Q: What does HSE06 give for HgLiRbSe2 in I-4m2?
A: The theoretical energy gap is 1.58 eV.

Task: estimate the MACE-MPA-0 (machine-learned potential) result for GeSi5 in P2/c ((001) plane strained biaxially by +2%).
Answer: strain energy per atom 6.373 meV per atom and mean in-plane stress (negative in compression) 2.446 GPa

Task: estimate the mBEEF result for Mn2Rh3Sb in P-3m1 ((0001) plane strained biaxially by -1.5%).
Answer: density of electronic states g(E) within roughly 0.2 eV on either side of the Fermi level 0.292 states/eV per atom, spin polarisation of the electronic states near the Fermi level 52.03 % and highest spin moment of any atom 4.012 μ_B

Q: What does evGW0@PBEsol give for As4B5Sb in R3m?
A: The theoretical energy gap is 1.21 eV.

Task: estimate the HSE06 result for As2CdGe2P2Zn in C2.
Answer: cell length a 8.070 Å, lattice constant b 11.06 Å, c 5.686 Å, mass density 4.913 g/cc, mean NN distance 2.401 Å and lattice angle β of the conventional cell 134.6 degrees

Q: What does HSE06 give for B12Y in Fm-3m (with the lattice vectors of UB12)?
A: The theoretical energy gap is 0.00 eV.
When unstrained B12Y (Fm-3m) is measured, the band gap is 0 eV (a metal, no gap).

Q: What does HSE06 give for MnO6SSr in P312?
A: The mass density is 4.308 g/cc, the mean NN distance is 1.775 Å, the cell length a is 4.743 Å, the c is 5.353 Å and the average S-site bond length (6 nearest neighbors) is 1.658 Å.

Q: What does r2SCAN+rVV10 give for C10H8Br2F2Sb2Ni in P-1 (with the lattice vectors of C10H8Br2F2Sb2Pt)?
A: The highest spin moment of any atom is 1.169 μ_B.